Computed values

Within r2SCAN, Cu on B's site in BN (F-43m) (net spin 3 μB at charge +1 and 2 μB at charge 0) is found to have a mass-weighted displacement ΔQ between charge states +1 and 0 of 0.77 amu^½ Å and a largest atomic displacement between the +1 and 0 charge states of 0.07 Å.